{"formula": "dried amorphous SiO2, with strained, exposed Si and 1.4 free OH per nm²", "case": "surface Si atom (bonded to 4 O, and to Cl of the adsorbate; 1.1 Å below the adsorbate-free surface's top heavy atom) beside intact adsorbed HfCp2Cl2, coverage 0.69 per nm²", "xc": "r2SCAN+rVV10", "remark": "one small patch, and a learned potential made the glass; the surface is metastable, as it has a lower form", "minimum Si–O bond length [angstrom]": 1.66, "d_max(Si–O) [angstrom]": 1.75, "Si–Cl(ads) bond length [angstrom]": 2.26}